First-principles data

Compound	System	Method	Remark	Change in adsorption energy from the clean surface (positive if weaker) [eV]
atomic N adsorbed on Ru(0001) precovered with 1.3 dmbd per nm²	1.59 nm² cell, dmbd: 2,3-dimethylbutadiene	optB88-vdW//rev-vdW-DF2	the same calculation in rev-vdW-DF2 missed its lab check on clean surfaces; the clean surface's cell may differ in width	-0.06